1. α-cristobalite SiO2(101) with 4.9 Q³ silanols/nm², C atom (in C2H5Zn; bonded to 2 H, C and Zn) of the adsorbed product of the step O-SiMe3* + ZnEt2 → O-ZnEt* + SiMe3Et (earlier: SiMe3(NMe2) binds at O-H and loses NMe2 as HNMe2), at a coverage of 0.61/nm²: r²SCAN+rVV10 (remark: the product may have lower forms) smallest bonded C–H distance 1.09 angstrom, distance from C to its farthest bonded H neighbor 1.10 angstrom, internuclear distance of the carbon-carbon bond 1.53 angstrom, length of the C–Zn bond 1.92 angstrom, Δz above the uppermost heavy atom of the adsorbate-free surface 2.0 angstrom
2. clean Ru(0001) surface, C atom (bonded to 3 H and C) of intact adsorbed HexSH, at a coverage of 0.99/nm²: r²SCAN+rVV10 (remark: at best metastable, as a reacted form is lower) smallest bonded C–H distance 1.09 angstrom, distance from C to its farthest bonded H neighbor 1.10 angstrom, internuclear distance of the carbon-carbon bond 1.52 angstrom, Δz above the uppermost heavy atom of the adsorbate-free surface 3.6 angstrom